DFT results

According to rigid-ion Morse (force field), MgZnO2 (P3m1) has an atomic volume of 11.8 Å³ per atom. At the LDA level, In2SbBr (P-6m2) (on the lattice of In2AsBr) shows a calculated E_gap of 0.00 eV. At the SevenNet-0 (machine-learned potential) level, ScRb3I6 (Fm-3m, cubic) shows a formation enthalpy of -1.51 eV per atom. At the PBEsol level, Pb4HfZrSn2O12 (Amm2) (-1% biaxial strain in the (100) plane) shows a calculated E_gap of 2.36 eV.